HfAg₃ [Pm3̄m] / DFT (PBE) / C44: 39.19 GPa / polycrystalline Poisson's ratio ν (Hill average): 0.395 / isotropic aggregate V_P: 3.511 km s⁻¹ / polycrystalline transverse sound velocity: 1.466 km s⁻¹ / elastic-constant Debye temperature T_D: 184.8 K